First-principles data

1. interface of Zn0.9375Cd0.0625Se0.625Te0.375 with Hg0.625Zn0.375S0.75Te0.25, (001) orientation, at the in-plane lattice constant of InP: HSE06+SOC electron barrier from the first layer into the second -1.134 eV, hole barrier from the first layer into the second 0.018 eV, computed first layer's gap 1.777 eV, computed second layer's gap 0.661 eV
2. a-Si0.6Be0.4O0.97N0.42/4H-SiC insulator-semiconductor interface: dielectric-dependent PBE0 (remark: a learned potential made the glass) computed insulator gap 6.960 eV
3. Nb5Sb4/Si (111) metal-semiconductor junction: DFT (r2SCAN) interface energy 0.61 J/m²
4. crystalline Al3Tc on a-ZrO2: DFT (r2SCAN) (remark: a learned potential made the glass; this method failed its lab check) effective work function 3.768 eV